Computed values

1. cubic YbNi4Cd (space group F-43m): HSE density of states within about 0.2 eV of the Fermi energy 0.556 states/eV per atom
2. In3TiRh4 (space group P4/mmm): HSE density of states within about 0.2 eV of the Fermi energy 0.343 states/eV per atom, VRH shear modulus G 71.64 GPa, Hill Young's modulus E_H 190.1 GPa, elastic constant C11 266.8 GPa, elastic constant C12 131.6 GPa, elastic constant C13 154.6 GPa
3. tetragonal Pd2InSn (space group P4/mmm), at the lattice parameters of Pd2InAl: N12 density of states within about 0.2 eV of the Fermi energy 0.291 states/eV per atom, ħω_p (directional average) 6.880 eV, ab-plane unscreened plasma frequency 6.992 eV, ρ × λ (directional average) 10.42 10⁻¹⁶ Ω m², in-plane ρ_0 × λ (⊥ c) 9.938 10⁻¹⁶ Ω m², c-axis resistivity scaling figure of merit (ρ_0λ) 11.53 10⁻¹⁶ Ω m²
4. monoclinic BaPd2Sn2 (space group C2/m): r2SCAN+SOC density of states within about 0.2 eV of the Fermi energy 0.521 states/eV per atom
5. rhombohedral Ca2Ir3As (space group R-3m): HSE density of states within about 0.2 eV of the Fermi energy 0.325 states/eV per atom, VRH shear modulus G 63.95 GPa, Hill Young's modulus E_H 168.9 GPa, elastic constant C11 275.9 GPa, elastic constant C12 98.73 GPa, elastic constant C13 99.35 GPa
6. orthorhombic Y2RuPdZn (space group Imm2), at the lattice parameters of Y2RuNiZn: TM density of states within about 0.2 eV of the Fermi energy 0.569 states/eV per atom
7. tetragonal In4SnS3 (space group I4/mmm), at the lattice parameters of In4GeS3: N12 density of states within about 0.2 eV of the Fermi energy 0.254 states/eV per atom
8. tetragonal NiAg2In (space group I4/mmm): r2SCAN+rVV10 density of states within about 0.2 eV of the Fermi energy 0.418 states/eV per atom
9. trigonal SrMgAu2Al2 (space group P-3m1): GGA-PBEsol density of states within about 0.2 eV of the Fermi energy 0.358 states/eV per atom, VRH shear modulus G 35.75 GPa, Hill Young's modulus E_H 91.32 GPa, elastic constant C11 152.5 GPa, elastic constant C12 62.28 GPa, elastic constant C13 32.31 GPa
10. hexagonal Hf2SiO (space group P63/mmc): WC density of states within about 0.2 eV of the Fermi energy 0.287 states/eV per atom
11. ZrNbN2 (space group P4/mmm), +2.25% shear strain between [110] and [001]: LDA density of states within about 0.2 eV of the Fermi energy 0.438 states/eV per atom, average Fermi velocity 8.415 10⁵ m/s, strain-induced change in total energy 1.710 meV per atom, shear stress σ_s 2.404 GPa
12. IrRh2Al3 (space group P4/mmm): HSE density of states within about 0.2 eV of the Fermi energy 0.155 states/eV per atom, VRH shear modulus G 126.1 GPa, Hill Young's modulus E_H 320.1 GPa, elastic constant C11 404.6 GPa, elastic constant C12 143.2 GPa, elastic constant C13 147.2 GPa
13. B2 CoGa, [001]–[110] shear strain: +4.5%: MS2 density of states within about 0.2 eV of the Fermi energy 0.568 states/eV per atom, average Fermi velocity 2.368 10⁵ m/s, strain-induced change in total energy 10.00 meV per atom, shear stress σ_s 5.888 GPa
14. inverse perovskite La3InO: WC density of states within about 0.2 eV of the Fermi energy 0.640 states/eV per atom
15. tetragonal HfNbCN (space group I41md): r2SCAN+SOC density of states within about 0.2 eV of the Fermi energy 0.280 states/eV per atom
16. orthorhombic NbPd2 (space group Cmcm): GGA-PBEsol density of states within about 0.2 eV of the Fermi energy 0.833 states/eV per atom, ħω_p (directional average) 4.005 eV, ρ × λ (directional average) 11.47 10⁻¹⁶ Ω m²
17. tetragonal NiRu (space group P4/mmm), at the lattice parameters of NiPt: TPSS density of states within about 0.2 eV of the Fermi energy 1.458 states/eV per atom, average Fermi velocity 3.635 10⁵ m/s, largest local spin magnetic moment μ_spin 0.001 μ_B
18. tetragonal Rh2PtAl3 (space group P4/mmm): vdW-DF3-opt1 density of states within about 0.2 eV of the Fermi energy 0.440 states/eV per atom
19. β-Sn (space group I41/amd), +2% biaxial strain in the (110) plane: LDA density of states within about 0.2 eV of the Fermi energy 0.511 states/eV per atom, average Fermi velocity 11.93 10⁵ m/s, ħω_p (directional average) 8.971 eV, ρ × λ (directional average) 8.575 10⁻¹⁶ Ω m², strain-induced change in total energy 7.047 meV per atom, average in-plane normal stress (+ tensile, − compressive) 2.060 GPa
20. tetragonal Hf2TiC3 (space group I4/mmm): r²SCAN density of states within about 0.2 eV of the Fermi energy 0.123 states/eV per atom, ħω_p (directional average) 3.336 eV, ab-plane unscreened plasma frequency 3.267 eV, ω_p ∥ c 3.468 eV, ρ × λ (directional average) 28.99 10⁻¹⁶ Ω m², in-plane ρ_0 × λ (⊥ c) 30.19 10⁻¹⁶ Ω m²
21. hexagonal HfZrZn (space group P63/mmc): BEEF-vdW density of states within about 0.2 eV of the Fermi energy 1.354 states/eV per atom
22. monoclinic RhAl3 (space group C2/c): optB88-vdW (remark: doubtful: it relaxed to a cell whose proportions differ from the given one's by over 8%) density of states within about 0.2 eV of the Fermi energy 0.311 states/eV per atom
23. trigonal TiMo2Se6 (space group P3m1), -1% biaxial strain parallel to (0001): r²SCAN density of states within about 0.2 eV of the Fermi energy 0.136 states/eV per atom
24. orthorhombic Sr2Ga2Al (space group Immm): optB86b-vdW density of states within about 0.2 eV of the Fermi energy 0.703 states/eV per atom
25. trigonal CaScLi2Ga2 (space group P-3m1): LDA density of states within about 0.2 eV of the Fermi energy 0.627 states/eV per atom
26. cubic NiAgTe (space group F-43m): MGGAC density of states within about 0.2 eV of the Fermi energy 0.633 states/eV per atom, average Fermi velocity 5.132 10⁵ m/s
27. rhombohedral CdHgSe2 (space group R3m): TPSS density of states within about 0.2 eV of the Fermi energy 0.226 states/eV per atom, average Fermi velocity 1.841 10⁵ m/s
28. Cd2Zn3Al (space group R-3m): r2SCAN+D3(BJ) density of states within about 0.2 eV of the Fermi energy 0.286 states/eV per atom
29. orthorhombic Ag2HgPbSe2Te2 (space group Fmm2): HSE density of states within about 0.2 eV of the Fermi energy 0.100 states/eV per atom
30. tetragonal CaMgZn2Al (space group I-4m2), -1.5% biaxial strain parallel to (001): r²SCAN density of states within about 0.2 eV of the Fermi energy 0.469 states/eV per atom, average in-plane normal stress (+ tensile, − compressive) -1.317 GPa
31. orthorhombic TiGe (space group Pnma): HSE density of states within about 0.2 eV of the Fermi energy 0.187 states/eV per atom
32. Sc2PN (space group P4/mmm): HSE density of states within about 0.2 eV of the Fermi energy 0.037 states/eV per atom